Computed values

| crystal | symmetry | system | functional | remark | result | measured |
|---|---|---|---|---|---|---|
| NaYCd2S4 | P-3m1 | - | r2SCAN | - | formation energy -1.4 eV per atom | - |
| Ta9Ir8AuGa2Si7 | I-4m2 | (001) surface | r2SCAN | - | surface energy 2.2 J/m² | - |
| ternary skutterudite Ge3Ir2S3 | R-3 | (10-11) surface | r2SCAN+rVV10 | - | surface energy 1.3 J/m² | - |
| Be<sub>2</sub>Ga<sub>2</sub>O<sub>5</sub> | No. 46 | - | PBEsol | - | formation energy -2.1 eV per atom | - |
| SrW<sub>6</sub>Br<sub>6</sub>Cl<sub>8</sub> | No. 148 | (01-15) face | r2SCAN | may be polar | surface energy 0.2 J/m² | - |
| Sc<sub>12</sub>C<sub>5</sub>S<sub>7</sub> | No. 12 | - | phonons alone in PBEsol, at 300 K | - | mean free path of electrons at 300 K 13.6 nm | - |
| Cs<sub>4</sub>CdGa<sub>12</sub>Sb<sub>6</sub>P<sub>4</sub> | No. 217 | temperature: 900, bands: hse06, carriers: electrons, doping: 19 | strained cells' stresses (r2SCAN) | - | longitudinal modulus, as AMSET was given it 107 GPa | - |
| Cd5SeS4 | R3m | - | r2SCAN+rVV10 | - | bulk modulus 61 GPa | - |
| Sc<sub>2</sub>HfB<sub>6</sub> | No. 191 | (10-13) face | r2SCAN | - | surface energy 2.7 J/m² | - |
| KTlSe | No. 62 | - | r2SCAN+rVV10 | - | shear modulus 9 GPa; Young's modulus 22 GPa | - |
| LiAgIn<sub>2</sub>Te<sub>4</sub> | No. 82 | temperature: 300 | PBEsol | - | lattice thermal conductivity in its best direction at 300 K by the Boltzmann equation in PBEsol 2.27 W/(m K); mean lattice thermal conductivity with one isotope of each element at 300 K by the Boltzmann equation in PBEsol 2.24 W/(m K); share of the heat-carrying phonons' scattering that is by four-phonon collisions at 300 K by the Boltzmann equation in PBEsol 29.1 %; free path beyond which half of the heat is carried at 300 K by the Boltzmann equation in PBEsol 97.6 nm; lattice thermal conductivity along a at 300 K by the Boltzmann equation in PBEsol 2.27 W/(m K); lattice thermal conductivity along b at 300 K by the Boltzmann equation in PBEsol 2.27 W/(m K) | - |
| YTcRu | No. 46 | - | r2SCAN | - | volume 18 Å³ per atom | - |
| ordered In<sub>0.875</sub>Ga<sub>0.125</sub>Se | No. 186 | - | r2SCAN | - | density 5.17 g/cm³; energy above competing phases 8 meV/atom; cohesive energy 3.17 eV/atom | - |
| InN | P42/mnm | temperature: 300 | Boltzmann equation in PET-MAD, on a structure that the potential relaxed and DFT didn't | - | mean lattice thermal conductivity at 300 K by the Boltzmann equation in a learned potential 62.12 W/(m K); lattice thermal conductivity in its best direction at 300 K by the Boltzmann equation in a learned potential 74.45 W/(m K); lattice thermal conductivity in its worst direction at 300 K by the Boltzmann equation in a learned potential 55.96 W/(m K); ratio of the best direction's lattice thermal conductivity to the worst's at 300 K by the Boltzmann equation in a learned potential 1.33; mean lattice thermal conductivity with one isotope of each element at 300 K by the Boltzmann equation in a learned potential 62.44 W/(m K); mean width of the phonons, as a share of their frequency, at 300 K by the Boltzmann equation in a learned potential 0.45 % | InN (wurtzite, P63mc): thermal conductivity 1 W/(cm K) (300 K) |
| K5Na2Sr2Te3 | P-3m1 | - | r2SCAN+rVV10 | - | volume 51 Å³ per atom | - |
| AgZn<sub>2</sub>AlS<sub>4</sub> | No. 31 | - | HSE06+D3 | - | net magnetic moment 0.0 μB per atom | - |
| HgGa<sub>2</sub>GeP<sub>4</sub> | No. 31 | (110) face | r2SCAN | - | surface energy 0.6 J/m² | - |
| Na<sub>7</sub>Cr<sub>4</sub>O<sub>8</sub> | No. 164 | - | r2SCAN | - | formation energy -1.9 eV per atom | - |
| TlPrTe<sub>2</sub> | No. 166 | carriers: electrons | a model fitted to full electron-phonon transport (PBEsol, on bands fitted to HSE06's) | - | best power factor with electrons, as a mean over directions, by a model fitted to full matrix elements 18 μW/(cm K²) | - |
| SrFe<sub>2</sub>O<sub>4</sub> | No. 62 | - | r2SCAN+U, with HSE06's ε∞ | - | static dielectric constant 21 | - |
| Zr<sub>6</sub>TiN<sub>6</sub>H<sub>2</sub> | No. 160 | - | r2SCAN | - | density 6.77 g/cm³; energy above competing phases 41 meV/atom; cohesive energy 6.46 eV/atom; states at Fermi level 0.15 per eV per atom | - |
| GeSi<sub>11</sub>C<sub>12</sub> | No. 6 | - | r2SCAN | - | bulk modulus 225 GPa | - |
| K2NaAl3Sn15 | P1 | - | r2SCAN+rVV10 | - | bulk modulus 41 GPa | - |
| Mg2SeS | R3m | temperature: 300, grain: 20 | Boltzmann equation in PET-MAD, on a structure that the potential relaxed and DFT didn't | - | mean lattice thermal conductivity at 300 K by the Boltzmann equation in a learned potential 20.85 W/(m K); lattice thermal conductivity in its best direction at 300 K by the Boltzmann equation in a learned potential 23.43 W/(m K); lattice thermal conductivity in its worst direction at 300 K by the Boltzmann equation in a learned potential 15.70 W/(m K); ratio of the best direction's lattice thermal conductivity to the worst's at 300 K by the Boltzmann equation in a learned potential 1.49; mean lattice thermal conductivity with one isotope of each element at 300 K by the Boltzmann equation in a learned potential 22.40 W/(m K); mean width of the phonons, as a share of their frequency, at 300 K by the Boltzmann equation in a learned potential 0.66 % | - |